DFT results

SiIN(C(CH3)(NCH(CH3)2))(CH(CH3)2) adsorbed on a NiSi2(111) slab terminated by Si atoms was studied in r2SCAN+rVV10//rev-vdW-DF2 (remark: the same calculation in rev-vdW-DF2 missed its lab check), where its ΔE_f (references: CH4(g), NH3(g), SiH4(g), HI(g), H2(g)) equals 5.17 eV. Within rev-vdW-DF2, Co(tmeda)(C2H5)Cl adsorbed on Al/Co-terminated CoAl(110) (tmeda: tetramethylethylenediamine) (remark: this method missed its lab check; the program warned about an electronic state; some starts fell apart, so it may be short-lived) is found to have an E_f [Co(s)/CH4(g)/NH3(g)/HCl(g)/H2(g) references] of 5.57 eV. A neutral Nb vacancy in Nb2N (space group P-31m) was studied in RPBE on r2SCAN geometries (remark: not checked against measurements), where its E_f (bulk Nb reference) equals 2.66 eV. Within optB88-vdW//rev-vdW-DF2, cyclo[CH2CH2CHCHCH2CHCHCH] adsorbed on Rh(111) (remark: the same calculation in rev-vdW-DF2 missed its lab check) is found to have a formation energy referenced to gas-phase CH4 and H2 of 6.09 eV. oxygen interstitial (O_i) in amorphous InGaZnO4 (at a site where it rests at charge 0 as a peroxide ion, with O bonded to In at 2.22 Å, and O bonded to Ga at 1.92 Å, Ga at 2.08 Å, In at 2.39 Å, Fermi level at the conduction band minimum, against ½O2) was studied in HSE06 (relaxed in HSE06) (remark: a learned potential made the glass; not checked against measurements, and a related check on crystals missed; one site in one model), where its formation energy in charge state 0 equals 1.34 eV. Within HISS, interstitial H near the monoclinic HfO2(001)/amorphous SiO2 interface (2.3 Å into the monoclinic HfO2 from interface 2, bonded to 1 O at charge +1, bonded to 2 Hf at charge -1, Fermi level at the VBM of monoclinic HfO2, against H2 molecules) (remark: one site in one model; its depth differs with its charge; not checked against measurements) is found to have a defect formation energy in charge state +1 of -4.42 eV and a defect formation energy in charge state -1 of 5.58 eV. A neutral Nb vacancy in NbN (space group P-6m2) was studied in PBEsol on r2SCAN geometries (remark: not checked against measurements), where its E_f (bulk Nb reference) equals 3.69 eV. Ti(CH3CH(CH3)OH)(CH3CH(CH3)O)3(NH2) adsorbed on N/Ti-terminated TiN(100) was studied in rev-vdW-DF2 (remark: this method missed its lab check), where its E_f [Ti(s)/CH4(g)/H2O(g)/NH3(g)/H2(g) references] equals 0.43 eV. an O vacancy holding two H in amorphous In-Ga-Zn oxide (In:Ga:Zn = 5:1:6) (site-averaged, Fermi level at the conduction band minimum (n-type limit), ½O2 and ½H2 references) was studied in DD-PBE0 (remark: a learned potential made the glass; not checked against measurements), where its formation energy in charge state +2 equals 2.39 eV. the SiH2F adsorbate on a Mo/Si-terminated (110) slab of tetragonal MoSi2 was studied in rev-vdW-DF2 (remark: this method missed its lab check), where its formation energy taking HF(g), SiH4(g) and H2(g) as reference states equals -2.25 eV. C2 adsorbed on the Ir (211) facet was studied in rev-vdW-DF2 (remark: this method missed its lab check), where its formation energy referenced to gas-phase CH4 and H2 equals 2.46 eV. Within RPBE//rev-vdW-DF2, MoNF2 on Mo/N-terminated β-Mo2N(001) (remark: the same calculation in rev-vdW-DF2 missed its lab check) is found to have an E_form using solid Mo and HF, NH3 and H2 gases as references of -1.34 eV. the nitrogen-on-oxygen substitutional defect in In2O3 (amorphous) (O site initially coordinated by four In (2.10, 2.18, 2.21, 2.22 Å), Fermi level at the CBM, chemical potentials from ½N2 and ½O2) was studied in HISS (remark: a learned potential made the glass; not checked against measurements, and a related check on crystals missed; a single hole may be bound too weakly; one site in one model), where its formation energy in charge state 0 equals 4.81 eV. CHCCH adsorbed on the Mo (110) facet was studied in optB88-vdW//rev-vdW-DF2 (remark: the same calculation in rev-vdW-DF2 missed its lab check), where its formation energy referenced to gas-phase CH4 and H2 equals 2.14 eV. Within HSE06 (relaxed in HSE06), interstitial O in amorphous In-Zn oxide (In:Zn = 1:1) (at a site where it rests at charge 0 as a peroxide ion, with O bonded to Zn at 2.01 Å, Zn at 2.09 Å, In at 2.22 Å, and O bonded to In at 2.15 Å, In at 2.46 Å, Fermi level at the conduction band minimum, against ½O2) (remark: a learned potential made the glass; not checked against measurements, and a related check on crystals missed; one site in one model) is found to have a formation energy in charge state 0 of 0.83 eV and a formation energy in charge state -2 of -0.81 eV. Within optB88-vdW//rev-vdW-DF2, Ru(CH3CH)Cp(CO)2 adsorbed on Ru(10-15) (remark: the same calculation in rev-vdW-DF2 missed its lab check; some starts fell apart, so it may be short-lived) is found to have an E_form using solid Ru and CH4, H2O and H2 gases as references of 7.76 eV. Within rev-vdW-DF2, CH2NC adsorbed on the Al/Rh-terminated RhAl(110) surface (remark: this method missed its lab check) is found to have a formation energy taking CH4(g), NH3(g) and H2(g) as reference states of 3.56 eV. Within optB88-vdW//rev-vdW-DF2, Al(CH2CHCH2) adsorbed on the Al/Ni-terminated NiAl(110) surface (remark: the same calculation in rev-vdW-DF2 missed its lab check) is found to have an E_form (ref. Al(s), CH4(g), H2(g)) of 2.19 eV. Within optB88-vdW//rev-vdW-DF2, CHCCHCCH adsorbed on Si-terminated PtSi(011) (axes b < a < c) (remark: the same calculation in rev-vdW-DF2 missed its lab check) is found to have a formation energy referenced to gas-phase CH4 and H2 of 6.72 eV. Within r2SCAN+rVV10//rev-vdW-DF2, SiClCH3 adsorbed at the Si-terminated (011) face of MnP-structured RhSi, with axes b < a < c (remark: the same calculation in rev-vdW-DF2 missed its lab check; some starts fell apart, so it may be short-lived) is found to have a formation energy w.r.t. CH4(g) + SiH4(g) + HCl(g) + H2(g) of -1.95 eV. CF3C(O)O adsorbed on the Cu (111) facet was studied in rev-vdW-DF2 (remark: this method missed its lab check), where its formation energy w.r.t. H2O(g) + CH4(g) + HF(g) + H2(g) equals 3.95 eV. Cl at an interstitial site in amorphous In-Ga oxide (In:Ga = 1:2 at. ratio) (at a site where it rests at charge -1 as a chloride ion, with Cl bonded to Ga at 2.46 Å, Ga at 2.47 Å, In at 2.88 Å, Fermi level at the conduction band minimum, against ½Cl2) was studied in DD-PBE0 (remark: a learned potential made the glass; not checked against measurements; one site in one model; includes a lasting rearrangement of the glass), where its formation energy in charge state -1 equals -1.21 eV. self-trapped holes (a peroxide at charge +2) in amorphous In-Ga-Zn oxide (In:Ga:Zn = 1:3:6) (on atoms within a few Å of an O site at the top of the valence band, originally bonded to Ga at 1.87 Å, Zn at 1.94 Å, Zn at 1.95 Å, Zn at 2.24 Å, Fermi level at the conduction band minimum, against the perfect film) was studied in DD-PBE0 (remark: a learned potential made the glass; not checked against measurements, and a related check on crystals missed; a single hole may be bound too weakly; one site in one model), where its formation energy in charge state +1 equals 2.77 eV. one N atom replacing one O atom in amorphous In-Ga-Zn oxide (In:Ga:Zn atomic ratio 3:1:1) (threefold O site in the pristine host with Zn at 1.92 Å and In at 2.06 and 2.08 Å, E_F = E_C, ½N2 and ½O2 as references) was studied in DD-PBE0 (remark: a learned potential made the glass; not checked against measurements, and a related check on crystals missed; a single hole may be bound too weakly; one site in one model), where its formation energy in charge state 0 equals 4.55 eV.